Simulation summary

compound & symmetry & case & functional & remark & result \\
\hline
amorphous In-Ga-Zn oxide (In:Ga:Zn = 4:2:3) & - & O atom (bonded to 2 In and 2 Zn; 2.87 Å from the defect) at an O vacancy with one H 3.5 Å away (charge -1; as H on metal; the missing O was bonded to 3 In and 1 Zn; the metals nearest to the vacant site are In at 1.9 Å, In at 2.2 Å, In at 2.2 Å, In at 2.4 Å and Zn at 2.9 Å) & HSE06 on r2SCAN geometries & such values missed their lab check; a learned potential made the glass; it may ionize in a larger cell; metals trap two of the electrons, and in HSE06 such forms are almost never as stable as charge +1; the sign means little, as η is near 1 & ¹⁷O quadrupolar coupling constant C_Q -2.51 MHz \\
elementary step CH₃CH₂I(ad) → CH₂CH₂I(ad) + H(ad) on acac-modified Rh(111) (ligand density 1.9 nm⁻²) & - & 1.57 nm² cell, acac: acetylacetonate & r2SCAN+rVV10//rev-vdW-DF2 & the same calculation in rev-vdW-DF2 missed its lab check on clean surfaces' barriers; an adsorbed state may be short-lived; the slab's lower magnetic state isn't used & transition-state energy relative to the separately adsorbed products 0.74 eV \\
otherwise H-covered 4H-SiC(11-20) & - & reaction SiH3CH3(g) → SiH2CH3* + H* (dissociative adsorption; SiH2CH3 goes to the C atom and H to the Si atom) at two bonded surface atoms (bare Si and bare C), 1.07 nm² cell & r2SCAN+rVV10 & charges from the smooth valence density & net Bader charge on the gas-derived atoms at the transition state -0.06 e; Bader charge summed over the atoms from the gas phase, adsorbed products 0.02 e \\
amorphous In-Ga mixed oxide with a molar In-to-Ga ratio of 2:1 & - & O atom (bonded to 3 In and 1 Ga; 3.10 Å from the defect) at interstitial H (charge +1; as a hydroxyl; nearest metals In at 2.5 Å, In at 2.5 Å, In at 2.8 Å, In at 3.0 Å and In at 3.1 Å) & r²SCAN & not checked against measurements; a learned potential made the glass; without the cell's charged background, about 0.2 eV higher per unit of positive charge; with the core hole its sign may differ & initial-state chemical shift of the O 1s binding energy from its mean in the defect-free film 0.51 eV; initial-state O 1s core-level shift (CLS) from the same atom's binding energy in the pristine structure 0.32 eV \\
cubic aluminum arsenide (AlAs) & F-43m, cubic & Si_As at the Al core of the 90° Shockley partial dislocation, Burgers vector 1/6⟨112⟩, line along ⟨110⟩, glide plane (111), core structure: glide set, with the double-period reconstruction, one defect per 16.1 Å of line & HSE06 on r2SCAN geometries & the same calculation in r2SCAN missed its lab check in Si; includes the potential of a charged line, which depends on the cell & binding energy to the dislocation (positive = attractive) for a mid-gap Fermi level, charge state +1 at the core and -1 in the bulk 0.81 eV; binding energy to the dislocation in charge state -1 (positive = attractive) 0.07 eV \\
surface reaction COH* → OH* + C* on ZrSi₂(021) terminated by silicon (axes c < a < b) & - & - & rev-vdW-DF2 & this method missed its lab check & ETS − EIS, with the adsorbed reactant as initial state 0.33 eV \\
Ni(CH₂CHCH₂)₂ on I-precovered (4.8 nm⁻²) Ni-terminated δ-Ni₂Si(100), b<a<c & - & A = 1.05 nm² & rev-vdW-DF2 & this method missed its lab check on clean surfaces; close to its periodic image, so may depend on the cell's size & ΔE_ads (negative for stable adsorption) -1.13 eV \\
pristine Pd(111) & - & C atom (in C6H5CoO; bonded to H, 2 C and Co; one of 5 alike) of the adsorbed product of the step CoCp(CO)2 → Co(C5H5)(CO)* + CO*, 0.95 nm⁻² coverage & r2SCAN ΔSCF on r2SCAN+rVV10 geometries & its lab check passed, but had no case like this; may be in another magnetic state; the product may have lower forms & EB(C 1s) (EF = 0, calibrated to one experimental line) 284.05 eV \\
hydroxylated monoclinic HfO2(001), with 7.6 bridging OH per nm² & - & band of the Hf-O stretch of OH bonded to three Hf (mixed with the symmetric Hf-O stretch of OH bonded to two Hf; the higher in wavenumber of 2 such; one mode per cell) at the reacting site before the step O-H* + O-HfCl3* → (O)2HfCl2* + HCl (earlier: HfCl4 binds at O-H and loses Cl as HCl; one surface proton had also moved), 1.1 nm² cell & r2SCAN+rVV10 & less sure, as it couples to atoms that were held & band composition (share of the assigned motion) 29 % \\
single Pt adatom on monolayer MoTe₂ & - & - & r2SCAN+rVV10 & - & distance to the closest Te atom at the energetically most favorable site 2.52 Å; height above the topmost atom of the clean surface at the most stable adsorption site 1.16 Å; q_Bader at the most stable adsorption site -0.50 e; absolute Hirshfeld spin moment of the adatom at its most stable site 0.00 μB \\
diamond cubic silicon & - & substitutional Er atom, relaxed off-site Er configuration, -1 charge state & r2SCAN + T-matrix & not checked against measurements; rough, as an atom is too loosely held to be harmonic & lowest resonance frequency of phonon scattering from scattering phase shifts, sharp and broad resonances alike 0.98 THz \\
bare Co(0001) & - & ordered monolayer of the carboxylic acid C12H24O3 (R-COOH → RCOO* + ½ H2, R = 11-hydroxyundecyl), 5.44 molecules per nm², 2 per cell & r2SCAN+rVV10 on rev-vdW-DF2 geometries & this kind of calculation missed its lab check; such changes were mostly too negative & ΔΦ -1.17 eV \\
interstitial O near SiO₂-covered polar faces of GaN & - & 0.8 Å into the amorphous SiO2 from interface 1, the Ga face, (0001), of GaN against SiO2, bonded to 2 Ga + 1 Si at charge +1, bonded to 1 Ga + 1 Si at charge -2 & r²SCAN & one site in one model; the defect moves or rebonds away from this site; the same calculation in HSE06 missed its lab check & effective electron correlation energy, U_eff, of the defect in charge state 0 1.47 eV; effective electron correlation energy, U_eff, of the defect in charge state -1 -0.07 eV \\
rutile SnO2 & P42/mnm & Al on Sn's site next to N on O's site, charge -1, spin 1/2, about C2v symmetry, nucleus: O with 3 Sn at 2.06 to 2.08 Å, 2.99 Å from the atom with the most spin, mean of 4 alike & HSE06 & - & isotropic hyperfine interaction with the oxygen-17 nucleus -2.25 MHz; ¹⁷O anisotropic hfi parameter (A∥ − a)/2 -1.95 MHz; e²qQ/h for ¹⁷O 6.52 MHz; nuclear quadrupole coupling asymmetry η 0.05; atomic spin population (Voronoi partitioning) 0.010 electrons; PAW-sphere p spin population of the atom 0.007 electrons \\
tetragonal AlTiN₂ & I4₁/amd, tetragonal & Ar bound to the N vacancy, Ar next to 3 Al, 3 Ti and 10 N & r²SCAN & not checked against measurements; the small cell strains the interstitial, raising its energy & interstitial Ar–vacancy binding energy without zero-point correction (positive = attractive) 6.02 eV; binding energy Eb between the vacancy and the Ar interstitial (zero-point vibrations included, positive if binding is favourable) 6.03 eV \\
amorphous In-Ga-Zn-O (In:Ga:Zn = 1:1:2) & - & O atom (bonded to 2 Ga and 1 Zn; 2.85 Å from the defect) (the lower in shift of 2 such) at interstitial H (charge -1; as a hydroxyl; nearest metals Zn at 2.5 Å, Ga at 2.5 Å, Zn at 2.6 Å, Ga at 2.7 Å and Zn at 2.8 Å) & r²SCAN & not checked against measurements; a learned potential made the glass; metals trap two of the electrons, and in HSE06 such forms are almost never as stable as charge +1; includes a lasting rearrangement of the glass; without the cell's charged background, about 0.2 eV higher per unit of positive charge; with the core hole its sign may differ & initial-state chemical shift of the O 1s binding energy from its mean in the defect-free film -0.18 eV; initial-state O 1s core-level shift (CLS) from the same atom's binding energy in the pristine structure -0.44 eV \\
amorphous In-Ga oxide (In:Ga = 1:1) & - & In atom (bonded to 5 O; 3.96 Å from the defect) at an O vacancy (charge 0; the missing O was bonded to 3 Ga; nearest metals Ga at 1.5 Å, Ga at 1.6 Å, Ga at 2.4 Å, In at 3.4 Å and Ga at 3.4 Å) & r²SCAN & not checked against measurements; a learned potential made the glass; with the core hole its sign may differ & initial-state chemical shift of the In 1s binding energy from its mean in the defect-free film -0.10 eV; initial-state In 1s core-level shift (CLS) from the same atom's binding energy in the pristine structure 0.05 eV \\
the gas-phase abstraction Sb(N(CH3)2)3 + CH3 → Sb(CH3NCH2)(N(CH3)2)2 + CH4 & - & - & ωB97M-V//ωB97X-D3(BJ) & - & ratio of the Eckart tunneling-corrected to the uncorrected rate constant for the highest TS at 100 °C 4.2; ratio of the Eckart tunneling-corrected to the uncorrected rate constant for the highest TS at 200 °C 2.4; ratio of the Eckart tunneling-corrected to the uncorrected rate constant for the highest TS at 300 °C 1.8; ratio of the Eckart tunneling-corrected to the uncorrected rate constant for the highest TS at 400 °C 1.5 \\
the reaction SiHCl3* → SiHCl2* + Cl* on Co/Si-terminated CoSi(100) precovered with 4.3 PF3 per nm² & - & 1.17 nm² cell & r2SCAN+rVV10//rev-vdW-DF2 & the same calculation in rev-vdW-DF2 missed its lab check on clean surfaces' barriers; the saddle has no imaginary mode on a rigid slab; an earlier saddle may be higher; the slab's lower magnetic state isn't used; it binds differently on the clean surface & coverage-induced shift of the transition-state energy from its clean-surface value, both relative to the gas phase 1.75 eV \\
amorphous Ga-Zn mixed oxide with a molar Ga-to-Zn ratio of 1:5 & - & Zn atom (bonded to 3 O and 1 H; to 4 O without the defect; 1.67 Å from the defect) at interstitial H (charge -1; as H on metal; nearest metals Zn at 1.6 Å, Zn at 1.7 Å, Zn at 2.8 Å, Zn at 3.1 Å and Zn at 3.2 Å) & r²SCAN & such values missed their lab check; a learned potential made the glass; usually not the lowest form at this charge; includes a lasting rearrangement of the glass & electric quadrupole interaction constant C_Q(⁶⁷Zn) 25.0 MHz; asymmetry parameter of the nuclear quadrupole interaction 0.64 \\
sp²-bonded amorphous phase of BN & - & reaction B-N + H2S → B-SH + H-N of one molecule with one B-N bond, one typical bond, r = 1.42 Å, θ(B–N–B) = 102°/115° to it, nearest neighbors of attacked B: 3 N, of leaving N: 3 B & r2SCAN on r2SCAN+rVV10 geometries & barely checked against measurements; the glass is a bond-switching model; probably about 0.2 eV too low, to judge by coupled cluster on molecules; the attacked bond doesn't fully break & ETS (vs. free gas + empty glass) 2.25 eV; barrier height from the molecule's lowest-energy configuration adjacent to the bond 1.79 eV \\
hafnon (hafnium silicate) & - & F–Ti defect pair (F_O–Ti_Hf), defect charge 0, Cs point symmetry & RPBE at r2SCAN's lattice & - & length of the defect's F-Si bond 1.653 Å \\
NbCl₅ adsorbed on the N(CH₃)₂-precovered Si-terminated NbSi₂(10-12) surface (3.3 N(CH₃)₂/nm²) & - & A = 1.53 nm² & rev-vdW-DF2 & the layer rearranges into a higher form than its reference, and a lower one may exist; the search may have missed a lower arrangement of the layer & nearest surface Si distance from adsorbate Nb 2.52 Å; nearest-neighbor distance from adsorbate Nb to surface Nb 3.37 Å; nearest surface Nb distance from adsorbate Cl 2.52 Å; nearest surface Si distance from adsorbate Cl 2.29 Å; longest Nb-Cl bond length in the adsorbate 2.67 Å \\
tetragonal lead titanate & P4mm, tetragonal & substitutional Br impurity at the O site, Wyckoff site 1b, coordination number 1 with Ti ligands, mean distance 1.76 Å, optimal growth conditions for this dopant, elemental-referenced chemical potentials -1.69 eV (Br) and -2.69 eV (O) & r2SCAN with HSE06 band edges & not checked against measurements & formation energy in the +1 charge state with the Fermi level at the valence band maximum 0.60 eV; defect formation energy with EF halfway between the VBM and CBM 2.12 eV \\
amorphous In-Ga-Zn-O (In:Ga:Zn = 1:3:6) & - & O atom (bonded to 1 In and 2 Zn; 2.92 Å from the defect) at an O vacancy with one H 2.4 Å away (charge -1; as H on metal; the missing O was bonded to 2 In, 1 Ga and 1 Zn; the metals nearest to the vacant site are In at 1.7 Å, Ga at 1.9 Å, Zn at 2.3 Å, In at 2.6 Å and Zn at 3.4 Å) & r²SCAN & not checked against measurements; a learned potential made the glass; it may ionize in a larger cell; metals trap two of the electrons, and in HSE06 such forms are almost never as stable as charge +1; without the cell's charged background, about 0.2 eV higher per unit of positive charge; with the core hole its sign may differ & initial-state chemical shift of the O 1s binding energy from its mean in the defect-free film -0.48 eV; initial-state O 1s core-level shift (CLS) from the same atom's binding energy in the pristine structure 0.13 eV \\
w-Al₀.₇₅Y₀.₂₅N(0001) capacitor (W(110) electrodes, shorted, V = 0) & - & film of 8 cation monolayers, minority cations ordered in zigzag chains, bcc W strained in-plane to the film, single-domain & PBEsol on r2SCAN+rVV10 geometries & the same calculation in r2SCAN+rVV10 missed its lab check; the electrode is strained by up to 5.4%; an interface reacted; includes any change in the interface's bonding & n-type Schottky barrier for P away from the electrode relative to P toward it -0.78 eV \\
tetragonal (P42/nmc) Hf0.75Zr0.25O2 with Ca on 3.12% of the cation sites and compensating vacancies on 1.56% of the O sites & - & stress-free, one quasi-random Hf23Zr8CaO63 cell & r2SCAN+rVV10 & not checked against measurements & isotropic aggregate bulk modulus, (KV + KR)/2 182 GPa; shear modulus G (VRH) 62 GPa \\
gaseous SnH(SiH3) & - & name: hydrido(silyl)tin & binary-encounter-Bethe (BEB) theory on G0W0 levels//ωB97X-D3(BJ) & not checked against measurements & total ionisation cross section σ_ion for 10 eV electrons 0.547 Å²; total ionisation cross section σ_ion for 12 eV electrons 1.58 Å²; total ionisation cross section σ_ion for 15 eV electrons 3.49 Å²; total ionisation cross section σ_ion for 20 eV electrons 6.30 Å²; total ionisation cross section σ_ion for 30 eV electrons 9.32 Å²; total ionisation cross section σ_ion for 50 eV electrons 10.6 Å² \\
Ir & Fm-3m & kink in the A step (close-packed, with a square microfacet) on the (111) surface, unreconstructed, from the vicinal (15 13 23) surface with kinks 12.2 Å apart and terraces 8.9 Å wide, mean over the Ir atoms with 10 neighbours within 3.25 Å & GGA-PBEsol & - & outward displacement from the bulk position normal to the vicinal surface 0.06 Å; average relative bond-length change Δd/d_bulk 0.1 %; occupied d-band center relative to the Fermi level -3.27 eV \\
Ta-terminated (0001) face of θ-TaN & - & ordered monolayer of the thiol C18H38S (R-SH → RS* + ½ H2, R = octadecyl), 4.48 molecules per square nanometre, with 1 in the computational cell & optB88-vdW on rev-vdW-DF2 geometries & not checked against measurements; the uncoated surface has a lower, rebuilt form & grafting energy per molecule from the vapour onto the ungrafted surface (favourable when negative) -4.98 eV \\
amorphous In-Ga-Zn-O (In:Ga:Zn = 1:4:1) & - & In atom (bonded to 5 O; 2.42 Å from the defect) at interstitial H (charge -1; as a hydroxyl; nearest metals In at 2.4 Å, Ga at 2.5 Å, Ga at 2.7 Å, In at 2.8 Å and In at 2.8 Å) & r²SCAN & such values missed their lab check, which had only other elements; a learned potential made the glass; metals trap two of the electrons, and in HSE06 such forms are almost never as stable as charge +1; includes a lasting rearrangement of the glass & C_Q(¹¹⁵In) 235 MHz; asymmetry parameter of the nuclear quadrupole interaction 0.36 \\
reaction Ni(iPr-dad)2* → Ni(iPr-dad)* + iPr-dad* on Ni/Si-terminated NiSi(111) precovered with 3.9 Cl per nm² & - & 1.54 nm² cell, iPr-dad: 1,4-diisopropyl-1,4-diazabutadiene & harmonic transition-state theory on r2SCAN+rVV10//rev-vdW-DF2 & the same calculation in rev-vdW-DF2 missed its lab check on clean surfaces' barriers; includes a transfer of charge that depends on the cell, and is probably overstated; the search may have missed a lower arrangement of the layer; may be too fast, as any rise to the separated fragments isn't counted & log10 of the forward rate constant in s⁻¹ at 200 °C -2.4; log10 of the forward rate constant in s⁻¹ at 300 °C 0.5; log10 of the forward rate constant in s⁻¹ at 400 °C 2.5 \\